DFT results

Crystal; Space group; Case; Functional; Remark; Formation enthalpy [eV]
MgCdZn4Te6; P3m1; neutral Cd vacancy, 48-atom cell, from the pure elements; r2SCAN; doubtful; 2.5